Calculated properties

Calculations on Si2GeO6 (C2) (-2% biaxial strain in the (001) plane) with rigid-ion Morse (force field) yield a strain energy of 2.664 meV/atom and an average in-plane stress (σ_xx + σ_yy)/2 (tensile > 0) of -1.595 GPa. With PET-OMAD-S (machine-learned potential), we obtain for CoSiW (Amm2) (under uniaxial strain of +1.6% in the [010] direction) a strain energy of 3.146 meV/atom and a uniaxial stress σ (positive in tension) of 5.087 GPa. Calculations on CdZn3Se2Te2 (Pm) (+2.4% biaxial strain in the (001) plane) with Stillinger-Weber (force field) yield a strain energy of 10.35 meV/atom and an average in-plane stress (σ_xx + σ_yy)/2 (tensile > 0) of 2.507 GPa. Calculations on a sheet of ZrSnS2Se2 (+1% biaxial strain in its plane) with PBEsol yield a strain energy of 1.622 meV/atom and an average in-plane stress (tensile positive) of 0.687 N/m. Calculations on InSb ((001)-plane biaxial strain: +1%) with PET-OMat-S (machine-learned potential) yield a strain energy of 0.819 meV/atom and an average in-plane stress (σ_xx + σ_yy)/2 (tensile > 0) of 0.368 GPa. Calculations on OZn (under uniaxial strain of +2% in the [1-100] direction, other dimensions fixed) with Tersoff (force field) yield a strain energy of 2.971 meV/atom and a uniaxial stress σ (positive in tension) of 3.941 GPa. With PBEsol, we obtain for ordered SrZr₀.₅Ti₀.₅O₃ (I4/m) (under uniaxial strain of -0.75% in the [110] direction) a strain energy of 0.668 meV/atom and a uniaxial stress σ (positive in tension) of -2.005 GPa. With PET-MAD-S 1.6 (machine-learned potential), we obtain for ordered ZnTe₀.₅Se₀.₅ (P-4m2) ((100)-plane biaxial strain: +1%) a strain energy of 1.576 meV/atom and an average in-plane stress (σ_xx + σ_yy)/2 (tensile > 0) of 1.000 GPa. With revTPSS, we obtain for Ge₃Si₁₁ (R3m) (under uniaxial strain of +0.5% in the [0001] direction) a strain energy of 0.263 meV/atom and a uniaxial stress σ (positive in tension) of 0.847 GPa. Calculations on AlBNAs (P-6m2) (+1% biaxial strain in the (0001) plane, other dimensions held) with LDA yield a strain energy of 5.066 meV/atom and an average in-plane stress (σ_xx + σ_yy)/2 (tensile > 0) of 5.343 GPa. Calculations on Ba₂HfO₆Pb (P4/mmm) (under uniaxial strain of +4.5% in the [100] direction) with PBE yield a strain energy of 18.33 meV/atom and a uniaxial stress σ (positive in tension) of 8.007 GPa. Calculations on ordered CdTe₀.₇₅Se₀.₂₅ (P-43m) ((111)-plane biaxial strain: -1.5%) with LDA yield a strain energy of 3.941 meV/atom and an average in-plane stress (σ_xx + σ_yy)/2 (tensile > 0) of -1.245 GPa. Calculations on Al₅InSb₆ (P31m) (+2.4% biaxial strain in (10-10), no Poisson relaxation) with MACE-MPA-0+D3(BJ) (machine-learned potential) yield a strain energy of 12.89 meV/atom and an average in-plane stress (σ_xx + σ_yy)/2 (tensile > 0) of 2.722 GPa. Calculations on InAlSb2 (Cm) (+1.5% biaxial strain in the (010) plane) with PET-MAD-S 1.6 (machine-learned potential) yield a strain energy of 3.871 meV/atom and an average in-plane stress (σ_xx + σ_yy)/2 (tensile > 0) of 1.299 GPa. With PBE+D4, we obtain for ordered Mg₀.₆Zn₀.₄O (C2/m) ((001)-plane biaxial strain: -1.6%) a strain energy of 4.953 meV/atom and an average in-plane stress (σ_xx + σ_yy)/2 (tensile > 0) of -5.224 GPa. With PBE+D3(BJ), we obtain for Zr2Br3Cl5 (P1) (-2% biaxial strain in the (001) plane) a strain energy of 2.321 meV/atom and an average in-plane stress (σ_xx + σ_yy)/2 (tensile > 0) of -0.576 GPa. With PET-MAD-S 1.6 (machine-learned potential), we obtain for AlHf₂Ni₂ (P4/mbm) (+1.6% biaxial strain in (001), no Poisson relaxation) a strain energy of 7.602 meV/atom and an average in-plane stress (σ_xx + σ_yy)/2 (tensile > 0) of 4.654 GPa. Calculations on C₂VW (P-6m2) (shear strain of +6.75% between the [1-100] and [0001] directions) with PET-OMAD-S (machine-learned potential) yield a strain energy of 20.15 meV/atom and a tangential stress of 8.520 GPa. With PBEsol, we obtain for Ge₅Si₇ (P3m1) (under uniaxial strain of -1% in the [1-100] direction) a strain energy of 0.973 meV/atom and a uniaxial stress σ (positive in tension) of -1.302 GPa. Calculations on AlGaO₄Zn (R3m) (under uniaxial strain of +1.5% in the [11-20] direction) with PET-OMat-S (machine-learned potential) yield a strain energy of 0.980 meV/atom and a uniaxial stress σ (positive in tension) of 1.964 GPa. Calculations on Ag₂Cl₅Na₃ (C2/m) (under uniaxial strain of -0.75% in the [001] direction) with PBE yield a strain energy of 0.174 meV/atom and a uniaxial stress σ (positive in tension) of -0.201 GPa. With rev-vdW-DF2, we obtain for PtS₂Se₂Sn (P3m1) (shear strain of +3.38% between the [11-20] and [0001] directions) a strain energy of 1.113 meV/atom and a tangential stress of 0.468 GPa. With PET-OMat-S (machine-learned potential), we obtain for CoMnPd₂ (Pmmm) ((100)-plane biaxial strain: +1.2%) a strain energy of 3.393 meV/atom and an average in-plane stress (σ_xx + σ_yy)/2 (tensile > 0) of 3.182 GPa. Calculations on GaS (P-6m2) ((0001)-plane biaxial strain: +3%) with r2SCAN+D3(BJ) yield a strain energy of 16.86 meV/atom and an average in-plane stress (σ_xx + σ_yy)/2 (tensile > 0) of 4.031 GPa. Calculations on 6H-SZn (P6₃mc) (+1.6% biaxial strain in (0001), no Poisson relaxation) with Stillinger-Weber (force field) yield a strain energy of 4.858 meV/atom and an average in-plane stress (σ_xx + σ_yy)/2 (tensile > 0) of 2.385 GPa. Calculations on InGaSSe (P-3m1) (+1.2% biaxial strain in the (0001) plane) with PBE+D3(BJ) yield a strain energy of 1.957 meV/atom and an average in-plane stress (σ_xx + σ_yy)/2 (tensile > 0) of 1.085 GPa. Calculations on NaNiSe₂ (C2/c) ((001)-plane biaxial strain: -2%) with PET-OMat-S (machine-learned potential) (remark: doubtful: it relaxed to a cell whose proportions differ from the given one's by over 8%) yield a strain energy of 3.292 meV/atom and an average in-plane stress (σ_xx + σ_yy)/2 (tensile > 0) of -1.279 GPa. With PET-OMAD-S (machine-learned potential), we obtain for ordered In₀.₅Ga₀.₅N (P3m1) ((11-20)-plane biaxial strain: -1.5%) a strain energy of 5.268 meV/atom and an average in-plane stress (σ_xx + σ_yy)/2 (tensile > 0) of -4.163 GPa. With PET-OMat-S (machine-learned potential), we obtain for NiO (R-3m) (+3% biaxial strain in (11-20), no Poisson relaxation) a strain energy of 21.74 meV/atom and an average in-plane stress (σ_xx + σ_yy)/2 (tensile > 0) of 11.59 GPa. Calculations on beta-O₇Si₂Y₂ (C2/m) ((100)-plane biaxial strain: -1%) with r2SCAN yield a strain energy of 1.833 meV/atom and an average in-plane stress (σ_xx + σ_yy)/2 (tensile > 0) of -2.002 GPa. With PBEsol, we obtain for GeN₄Si₂ (P2₁/m) ((001)-plane biaxial strain: -3%) (remark: doubtful) a strain energy of 27.55 meV/atom and a hole eff. mass (directional harmonic avg.) of 1.392 m0. Calculations on wurtzite CdS (P6₃mc) (shear strain of +4.5% between the [0001] and [1-100] directions) with Stillinger-Weber (force field) yield a strain energy of 6.114 meV/atom and a tangential stress of 1.752 GPa.